Computed values

* Ag2AlS4Sb (space group P1, #1): DFT-r2SCAN (remark: signs depend on the cell's orientation) d31 coefficient 14.4 pC/N, d32 coefficient -15.4 pC/N, d33 coefficient -6.1 pC/N, d34 coefficient -19.3 pC/N, d35 coefficient -40.7 pC/N, d36 coefficient -17.8 pC/N
* ScTaNbO<sub>6</sub> (space group P4<sub>2</sub>nm, No. 102): r²SCAN and HSE06 (remark: signs depend on the cell's orientation) d15 coefficient 2.9 pC/N, d31 coefficient -0.8 pC/N, d33 coefficient 0.6 pC/N
* CdZnGe<sub>2</sub>As<sub>4</sub> (space group I-4, No. 82): DFT-r2SCAN (remark: signs depend on the cell's orientation) d14 coefficient -0.7 pC/N, d15 coefficient -0.1 pC/N, d31 coefficient -0.2 pC/N, d36 coefficient -4.4 pC/N
* ZrSeS (space group P3m1, No. 156): r²SCAN+rVV10 and r²SCAN (remark: signs depend on the cell's orientation) d15 coefficient -5.4 pC/N, d22 coefficient -2.5 pC/N, d31 coefficient -0.4 pC/N, d33 coefficient 0.0 pC/N
* MgBe<sub>2</sub>Te<sub>3</sub> (space group Cc, No. 9): r²SCAN+rVV10 and r²SCAN (remark: signs depend on the cell's orientation) d31 coefficient -0.3 pC/N, d32 coefficient -0.5 pC/N, d33 coefficient 0.3 pC/N, d35 coefficient -1.0 pC/N
* lutetium metaphosphate (space group Cc, No. 9): DFT-r2SCAN (remark: signs depend on the cell's orientation) d31 coefficient -0.5 pC/N, d32 coefficient 1.4 pC/N, d33 coefficient -1.8 pC/N, d35 coefficient -2.7 pC/N
* AgCuSc<sub>2</sub>O<sub>4</sub> (space group P-6m2, No. 187): DFT-r2SCAN (remark: signs depend on the cell's orientation) d22 coefficient -0.2 pC/N
* Sr2ScAlO5 (space group Ima2): DFT-r2SCAN (remark: signs depend on the cell's orientation) d15 coefficient -8.5 pC/N, d24 coefficient -2.3 pC/N, d31 coefficient -4.0 pC/N, d32 coefficient -1.6 pC/N, d33 coefficient 1.0 pC/N
* EuIr<sub>2</sub>P<sub>2</sub> (space group P3<sub>2</sub>21, No. 154): r²SCAN and PBEsol+U (remark: signs depend on the cell's orientation) d11 coefficient 12.8 pC/N, d14 coefficient -12.9 pC/N
* lutetium carbodiimide (space group R32, No. 155): DFT-r2SCAN (remark: signs depend on the cell's orientation) d11 coefficient 1.0 pC/N, d14 coefficient 1.4 pC/N
* CdZn<sub>4</sub>Se<sub>5</sub> (space group R3m, No. 160): DFT-r2SCAN (remark: signs depend on the cell's orientation) d15 coefficient -1.6 pC/N, d22 coefficient -0.2 pC/N, d31 coefficient -0.3 pC/N, d33 coefficient 0.5 pC/N
* Zn<sub>2</sub>SnGeN<sub>4</sub> (space group I-4, No. 82): DFT-r2SCAN (remark: signs depend on the cell's orientation) d14 coefficient -4.0 pC/N, d15 coefficient -0.5 pC/N, d31 coefficient -0.8 pC/N, d36 coefficient -3.7 pC/N